c-Si, (Fᵢ–Pt_Si) defect complex, charge 0, C1 but nearly Cs symmetry, atom: the defect's F, with 2 Si as neighbours by DFT-r2SCAN -> angle between two F–Si bonds at the central fluorine atom 175 degrees
4H-SiC, (V_C–F_C) defect complex, 4H polytype, charge +3, C1 symmetry, atom: the defect's F, with 2 Si as neighbours by DFT-r2SCAN -> angle between two F–Si bonds at the central fluorine atom 122 degrees